formula	system	method	remark	minimum bond distance r_min(Si–Ni) [Å]	distance from Si to its farthest bonded Ni neighbor [Å]	Si–Ga(ads) bond length [Å]
bare NiSi(010), in the setting Pnma, whose b is the shortest axis	surface Si atom (bonded to 4 Ni, and to Ga of the adsorbate; 0.1 Å above the adsorbate-free surface's top heavy atom) beside reacted GaMe3 (split into CH3Ga (on Ni and Si) and 2 × CH3 (on Si)), coverage 0.89 per nm²	r²SCAN+rVV10	the thin slab distorts; the surface is metastable, as it has a lower form; other products may be lower	2.25	2.40	2.50